Computed values

clean Cu(111), HfCl4 adsorbed on a full inhibitor layer of butanoic acid (bound by nPrCOOH → C4H7O2* + ½ H2; 6.1 per nm²), in-plane cell area 1.48 nm² by rev-vdW-DF2//r2SCAN+rVV10 (remark: not checked against measurements) → molecular adsorption energy (negative if bound) -0.33 eV
molybdenum (110) surface with an ordered (2×1) oxygen adlayer in three-fold hollows at half-monolayer coverage, reaction [C4H9S]* + MoO2Cl2 → Cl* + [C4H9S]MoO2Cl at a full inhibitor layer of butanethiol (bound by BuSH → C4H9S* + ½ H2; 5.0 per nm²), less one molecule per cell,, supercell area 1.82 nm², p_gas = 10 Pa by transition-state theory on r2SCAN+rVV10 (remark: not checked against measurements; the reference layer relaxed to a lower form; the separated products may be too high; with estimated vibrations) → Arrhenius activation energy of desorption of the gaseous product (400 °C) 1.66 eV, log10 of the prefactor of desorption of the gaseous product in s⁻¹ (400 °C) 19.5, log10 of the rate constant of desorption of the gaseous product in s⁻¹ (400 °C) 7.1
Si(100)-(2×1), with one H on each dimer atom, carrying the product of Si-H* + MoCp2H2 → Si-MoH2(C5H5)* + CpH, H2 adsorbed, 1.18 nm² cell by rev-vdW-DF2//r2SCAN+rVV10 (remark: not checked against measurements; the precursor's own reaction is doubtful) → molecular adsorption energy (negative if bound) -0.05 eV
amorphous HfO2 with 6.7 F per nm², reaction MoO2Cl2 → MoO2Cl* + Cl* at a full inhibitor layer of (dimethylamino)trimethylsilane (bound by SiMe3(NMe2) + F* → C2H6N* + SiC3H9F; 2.5 per nm²), 1.19 nm² cell, gas at 10 Pa by transition-state theory on ωB97M-V//r2SCAN+rVV10 (remark: not checked against measurements; from a constrained structure, not a true saddle; one patch of a glass that a learned potential made; the product can fall back, so it assumes a further step that takes 1 s; the slab has a lower form; with estimated vibrations) → log10 of the net rate per site in s⁻¹, ignoring competing reactions (250 °C) -1.4, log10 of the net rate per site in s⁻¹, ignoring competing reactions (400 °C) -4.0, log10 of the net rate per site in s⁻¹, ignoring competing reactions (550 °C) -5.6
clean W(110), reaction MoCp2H2 → C10H11Mo* + H* (by C-H scission; MoCp2H2 = bis(cyclopentadienyl)dihydridomolybdenum) at a full inhibitor layer of butanethiol (bound by BuSH → C4H9S* + ½ H2; 6.1 per nm²), less one molecule per cell,, supercell area 1.48 nm², p_gas = 10 Pa by transition-state theory on rev-vdW-DF2//r2SCAN+rVV10 (remark: not checked against measurements; an unconfirmed saddle; assumes that the H is carried off; the inhibitors move aside, over an unknown barrier; the reference layer relaxed to a lower form; with estimated vibrations) → log10 of the net rate per site in s⁻¹, ignoring competing reactions (150 °C) -8.8, log10 of the net rate per site in s⁻¹, ignoring competing reactions (250 °C) -7.3, log10 of the net rate per site in s⁻¹, ignoring competing reactions (350 °C) -6.2
clean Ru(10-10), reaction Hf(NMe2)4 → C8H23HfN4* + H* (by C-H scission; Hf(NMe2)4 = tetrakis(dimethylamido)hafnium) at a full inhibitor layer of aniline (bound by aniline → C6H6N* + ½ H2; 3.3 per nm²), less one molecule per cell,, supercell area 0.92 nm², p_gas = 10 Pa by transition-state theory on optB88-vdW//r2SCAN+rVV10 (remark: not checked against measurements; crowded by its periodic images; its electronic state is in doubt; r2SCAN+rVV10's magnetism here may be an artefact; with estimated vibrations) → Arrhenius activation energy of the reaction from the adsorbed state (250 °C) 0.74 eV, log10 of the rate constant of the reaction from the adsorbed state in s⁻¹ (250 °C) 1.2
clean (100) surface of TiN, reaction Mo(CO)6 → Mo(CO)5* + CO* at a full inhibitor layer of pyridine (bound by pyridine → C5H4N* + ½ H2; 4.5 per nm²), in-plane cell area 1.78 nm² by optB88-vdW//r2SCAN+rVV10 (remark: not checked against measurements; from a constrained structure, not a true saddle; its electronic state is in doubt; the inhibitors move aside, over an unknown barrier) → activation barrier (from the adsorbed state) 4.42 eV
methylated a-SiO2 (SiOCH model) with 2.8 Si-CH3 and 1.4 OH per nm², H2 adsorbed on a full inhibitor layer of butanoic acid (bound by nPrCOOH + OH* → C4H7O2* + H2O; 0.7 per nm²), in-plane cell area 1.45 nm² by transition-state theory on ωB97M-V//r2SCAN+rVV10 (remark: r2SCAN+rVV10 missed its lab check on layers' densities and losses; one patch of a glass that a learned potential made; the slab may have a lower form) → Arrhenius activation energy of molecular desorption (250 °C) 0.02 eV, log10 of the rate constant of molecular desorption in s⁻¹ (150 °C) 11.9, log10 of the rate constant of molecular desorption in s⁻¹ (250 °C) 12.0, log10 of the rate constant of molecular desorption in s⁻¹ (350 °C) 12.0, log10 of the rate constant of molecular desorption in s⁻¹ (450 °C) 12.0
β-Si3N4(0001) with 6.0 OH and 6.0 NH per nm², carrying the product of O-H* + MoCp2H2 → O-MoH(C5H5)2* + H2, H2 adsorbed, supercell area 1.50 nm², p_gas = 10 Pa by transition-state theory on ωB97M-V//r2SCAN+rVV10 (remark: not checked against measurements; the slab has a lower form) → log10 of the equilibrium fractional coverage by the intact molecule, ignoring reactions (250 °C) -7.3